First-principles data

Formula & Space group & System & Theory & Remark & γ$_{surf}$ [J/m²] \\
\hline
CuIn2AsTe2 & Imm2 & (010) surface & r2SCAN+rVV10 & - & 0.5 \\
PbPdCa & P$\bar{6}$2m, hexagonal & (10$\bar{1}$1) surface plane & r2SCAN meta-GGA & - & 0.8 \\
SnSc$_2$P & P6$_3$/mmc, hexagonal & (10$\bar{1}$1) surface plane & r2SCAN meta-GGA & - & 1.1 \\
Al$_2$GeS & I$\bar{4}$2d, tetragonal & (102) surface plane & r2SCAN+rVV10 & - & 0.9 \\
ZnBeGe$_2$As$_4$ & I$\bar{4}$, tetragonal & (121) surface plane & r2SCAN meta-GGA & - & 0.8 \\
HgAgAsS$_3$ & Cc, monoclinic & (100) surface plane & r2SCAN+rVV10 & - & 0.4 \\
BeMo$_2$B & Amm2, orthorhombic & (100) surface plane & r2SCAN meta-GGA & - & 3.6 \\
LaCo2Ga9 & P6/mmm & (20-21) surface, no spin & DFT (PBEsol) & - & 1.0 \\
pyrochlore Ru$_2$Cd$_2$O$_7$ & - & (211) surface plane & r2SCAN meta-GGA & - & 1.4 \\
HgAg$_2$SiSe$_4$ & I$\bar{4}$2m, tetragonal & (103) surface plane & r2SCAN+rVV10 & - & 0.4 \\
TiZr$_2$N$_2$ & C2/m, monoclinic & (20$\bar{1}$) surface plane & r2SCAN meta-GGA & - & 1.7 \\
BiBa$_2$ & I4/mmm, tetragonal & (001) surface plane & r2SCAN+rVV10 & - & 0.4 \\
PbHf(BO3)2 & R-3 & (0001) surface & r2SCAN meta-GGA & may be polar & 1.6 \\
In$_5$CaO$_8$ & R$\bar{3}$m, rhombohedral & (01$\bar{1}$2) surface plane & r2SCAN meta-GGA & - & 0.7 \\
Fe2GeSi & P4/mmm & (103) surface, no spin & r2SCAN+rVV10 & - & 1.9 \\
Na2MgGeO4 & Pc & (032) surface & r2SCAN meta-GGA & may be polar & 0.9 \\
Nb$_9$O$_{25}$As & C2, monoclinic & (110) surface plane & r2SCAN meta-GGA & - & 0.9 \\
Fe$_{17}$Mn$_{12}$ & I$\bar{4}$3m, cubic & (110) surface plane & r2SCAN meta-GGA & - & 2.1 \\
ZnCsI$_3$ & Cmc2$_1$, orthorhombic & (131) surface plane & r2SCAN+rVV10 & perhaps lowered by a distortion & 0.2 \\
Sc$_4$SbTe$_4$ & C2/m, monoclinic & (31$\bar{2}$) surface plane & r2SCAN+rVV10 & - & 0.6 \\
Y$_2$CaGe$_4$O$_{12}$ & P4/nbm, tetragonal & (201) surface plane & r2SCAN+rVV10 & may be polar & 1.5 \\
SnZnAg$_2$Te$_4$ & I$\bar{4}$, tetragonal & (213) surface plane & r2SCAN meta-GGA & may be polar & 0.4 \\
In$_5$Rh$_2$ & P6$_3$/mmc, hexagonal & (20$\bar{2}$1) surface plane & r2SCAN+rVV10 & - & 1.1 \\
ZrGd$_2$O$_5$ & Cmcm, orthorhombic & (011) surface plane & r2SCAN meta-GGA & - & 1.0 \\
ZnPtSc & Cmcm, orthorhombic & (130) surface plane & r2SCAN meta-GGA & - & 1.3 \\
Nb4CrSi3 & I4/mcm & (110) surface, no spin & DFT (PBEsol) & - & 2.7 \\
Li2SrBi2 & P4/nmm & (111) surface & r2SCAN+rVV10 & - & 0.7 \\
Ba2YAs3 & C2/m & (110) surface & r2SCAN meta-GGA & perhaps lowered by a distortion & 0.1 \\
Pd$_5$Ta & Cmmm, orthorhombic & (010) surface plane & r2SCAN meta-GGA & - & 1.4 \\
CuCoFe$_2$ & I4/mmm, tetragonal & (001) surface plane & r2SCAN meta-GGA & - & 2.4 \\
In$_7$Cs$_2$Sb & P$\bar{4}$m2, tetragonal & (112) surface plane & r2SCAN meta-GGA & - & 0.4 \\
nickel(II) tellurite (NiTeO$_3$) & Pnma, orthorhombic & (001) surface plane & r2SCAN+U & - & 0.4 \\